With DFT (LDA), we obtain for hexagonal Na$_{3}$Ba$_{3}$As$_{2}$Bi in P$\bar{6}$2m (under an applied pressure of 1.5 GPa) a mean electron effective mass of 0.12 electron masses.
Calculations on monoclinic Ga$_{2}$ScAlO$_{6}$ in C2/m with DFT-r2SCAN yield a mean electron effective mass of 0.37 electron masses.
With DFT-PBEsol, we obtain for tetragonal CuCd$_{2}$GaS$_{4}$ in I$\bar{4}$2m ([001] axis strained by -1.5%, remaining dimensions unchanged) a mean electron effective mass of 0.11 electron masses.
With DFT-r2SCAN, we obtain for rhombohedral LuGaB$_{2}$O$_{6}$ in R$\bar{3}$ (-3% equibiaxial strain in (0001)) a mean electron effective mass of 0.58 electron masses.
With DFT (LDA), we obtain for trigonal BiOF in P3m1 a mean electron effective mass of 1.95 electron masses.
Calculations on monoclinic C$_{8}$H$_{7}$SbO$_{2}$ in P2$_{1}$ with rVV10 yield a mean electron effective mass of 2.11 electron masses.
Calculations on β-V$_{2}$O$_{5}$ (+1% equibiaxial strain in (001)) with rev-vdW-DF2 (remark: doubtful) yield a mean electron effective mass of 1.08 electron masses.
Calculations on PoBiBr in P3m1 (+3% uniaxial strain along [11-20]) with r²SCAN+D3(BJ) yield a mean electron effective mass of 0.14 electron masses.